Calculated properties

PbS2 (lead(IV) sulfide) (#140) | r²SCAN+SOC (remark: The undoped crystal's own electrons and holes change the coefficient by 10 μV/K or more up to 10¹⁸ per cm³ at 300 K, up to 10¹⁹ at 600 K and up to 10¹⁹ at 900 K, and the second set's often at heavier doping and lower temperature too. Those values, of which some even have their sign reversed, hang on the gap, and on giving electrons and holes the same relaxation time. r2SCAN usually makes a gap too narrow. HSE06 gives these bands a gap of 0.25 eV) | σ/τ (undoped, 300 K): 0.48 ×10¹⁸ per Ω m s | σ/τ (undoped, 600 K): 1.8 ×10¹⁸ per Ω m s | σ/τ (undoped, 900 K): 3.6 ×10¹⁸ per Ω m s
L10 MgIn | DFT-r2SCAN | root-mean-square displacement of Mg along one axis at 298 K: 0.133 Å | root-mean-square displacement of In along one axis at 298 K: 0.122 Å